DFT results

crystal & symmetry & functional & calculated direct gap E$_{g}$^dir [eV] & quasiparticle renormalization factor Z at the VBM & Z(CBM) & calculated energy gap including spin-orbit interaction [eV] & calculated E$_{g}$^dir (with SOC) [eV] \\
\hline
Al2BiP & I-42d & GW (G0W0 from r2SCAN) & 1.67 & 0.78 & 0.79 & 1.41 & 1.41 \\